DFT results

We ran PET-OMat-S (machine-learned potential) on monoclinic Fe<sub>3</sub>Pt<sub>5</sub>CoNi (Pm, monoclinic) and found that its enthalpy of formation is -0.2 eV/atom.